DFT results

Calculations on N at the Mo Σ3 (111) symmetric tilt GB with [11̄0] tilt axis (bcc) (solute coverage of one atom per 0.69 nm²) with r2SCAN (remark: only its sign was checked against measurements) yield a Rice-Wang change in the work of separation per solute atom (negative if embrittling) (solute at its most stable site on either fracture surface) of 0.25 eV and a change in the work of separation per area (solute at its most stable site on either fracture surface) of 0.06 J/m². With scalar-relativistic Hartree-Fock, we obtain for an isolated pair of neutral Si and Sn atoms (lowest electronic state found, classical scattering by the repulsive part of the potential, by centre-of-mass energy) (remark: not checked against measurements) a momentum-transfer cross section (at 100 eV) of 3.93 Å², a momentum-transfer cross section (at 300 eV) of 2.37 Å² and a momentum-transfer cross section (at 1000 eV) of 1.23 Å².